DFT results

Compound	Space group	System	Theory	Remark	Result
WN	Pm-3m	dissolved Nb, rich limits set by the pure elements or spontaneous vacancies, ignoring other compounds	optB86b-vdW on r2SCAN geometries	not checked against measurements; this route is in doubt	equilibrium E<sub>a</sub> for interstitial diffusion from the ground-state site, W-rich 6.80 eV; equilibrium E<sub>a</sub> for interstitial diffusion from the ground-state site, N-rich 7.73 eV
IrSi	Pnma	dissolved Cd, rich limits set by the pure elements or spontaneous vacancies, ignoring other compounds	RPBE on r2SCAN geometries	not checked against measurements	equilibrium E<sub>a</sub> for interstitial diffusion from the ground-state site, Ir-rich 3.50 eV; equilibrium E<sub>a</sub> for interstitial diffusion from the ground-state site, Si-rich 4.49 eV
NbN	P-6m2	dissolved Ti, rich limits set by the pure elements or spontaneous vacancies, ignoring other compounds	PBEsol on r2SCAN geometries	not checked against measurements; this route is in doubt	equilibrium E<sub>a</sub> for interstitial diffusion from the ground-state site, Nb-rich 11.57 eV; equilibrium E<sub>a</sub> for interstitial diffusion from the ground-state site, N-rich 14.23 eV
TiSi2	Cmcm	dissolved Ge, rich limits set by the pure elements or spontaneous vacancies, ignoring other compounds	optB86b-vdW on r2SCAN geometries	not checked against measurements	equilibrium E<sub>a</sub> for interstitial diffusion from the ground-state site, Ti-rich 6.52 eV; equilibrium E<sub>a</sub> for interstitial diffusion from the ground-state site, Si-rich 5.67 eV
trigonal Ta<sub>2</sub>N (ditantalum nitride)	P-31m	magnesium impurity atoms dissolved, element-rich limits at μ<sub>i</sub> = μ<sub>i</sub>(pure element) or where a vacancy formation energy reaches zero, other compounds neglected	PBEsol on r2SCAN geometries	not checked against measurements	equilibrium E<sub>a</sub> for interstitial diffusion from the ground-state site, Ta-rich 8.00 eV; equilibrium E<sub>a</sub> for interstitial diffusion from the ground-state site, N-rich 9.59 eV
hexagonal TiB<sub>2</sub> (titanium diboride)	P6/mmm	rhodium impurity atoms dissolved, element-rich limits at μ<sub>i</sub> = μ<sub>i</sub>(pure element) or where a vacancy formation energy reaches zero, other compounds neglected	PBEsol on r2SCAN geometries	not checked against measurements; may not be converged with the cell's size; this route is in doubt	equilibrium E<sub>a</sub> for interstitial diffusion from the ground-state site, Ti-rich 6.14 eV; equilibrium E<sub>a</sub> for interstitial diffusion from the ground-state site, B-rich 9.29 eV